DFT results

Compound & Symmetry & System & Functional & Remark & Result \\
\hline
BaAgCuSb2 & #129 & - & HSE & - & density of states within about 0.4 eV of the Fermi level 0.284 states/eV per atom \\
Ti8ZnSb2 & #2 & neutral vacancy on the titanium sublattice (V_Ti) (site 2 of 4), 33-atom cell & r2SCAN+SOC & doubtful: the average over energy may be far from the value at the Fermi level itself, and can even change the other way & density of states within about 0.4 eV of the Fermi level 1.048 states/eV per atom \\
Ca4HfPtO8 & #10 & - & r²SCAN & - & electron effective mass 1.33 electron masses \\
TaBSe & #166 & two-dimensional structure, 2 layers & r2SCAN+D3(BJ) & - & density of states within about 0.2 eV of the Fermi level 0.184 states/eV per atom \\
AuInBi & #156 & - & GGA-PBEsol & - & formation energy -0.1 eV per atom \\
Ir8Pt & #139 & (100) slab, 16.3 Å film & GGA-PBEsol & - & density of states within about 0.2 eV of the Fermi level 1.177 states/eV per atom \\
MgHg4S3Se2 & #22 & - & revPBE0 & - & theoretical band gap 1.4 eV \\
Sr2Pt2InSn3 & Cm & - & r2SCAN+SOC & doubtful: it includes the strain energy of another functional's geometry & formation energy -0.8 eV per atom \\
Ga8P7As & R3 & neutral P vacancy (site 1 of 3), 32-atom cell, from the pure elements & HSE & doubtful: it includes the strain energy of another functional's geometry & formation energy 2.8 eV \\
RhZn2Al6 & #189 & (10-10) slab, 12.3 Å film & HSE03 & - & density of states within about 0.2 eV of the Fermi level 0.298 states/eV per atom \\
HfGeO4 & P-421m & (100) surface, 4.6 Å film & HSE & - & mean distance to the nearest neighbour 1.841 Å; distance between the film's outermost nuclei 4.269 Å; shortest distance between two atoms 1.783 Å \\
V4Ni2P3 & #38 & (010) slab, 20.9 Å film & GGA-PBEsol & - & theoretical band gap 0.0 eV \\
Pt5Se6Te4 & P-3m1 & Ga substituting for Pt (next to 3 Se and 3 Te), 1 in 20 & r2SCAN+D3(BJ) & - & lattice constant a 3.865 Å; lattice constant c 25.78 Å; mean distance from the doped site to its 6 nearest neighbours 2.684 Å; change in volume per atom 0.086 % \\
ZrTiMoIr & #216 & - & HSE & - & density of states within about 0.4 eV of the Fermi level 0.581 states/eV per atom \\
ThAu2In & - & slab model of the (110) surface, about 12 Å thick, with Pd for the outermost Au & HSE & - & density of states within about 0.2 eV of the Fermi level 0.395 states/eV per atom \\
Pb4CdTe5 & #12 & (100) slab, 7.7 Å film & GGA-PBEsol & - & surface energy 0.5 J/m² \\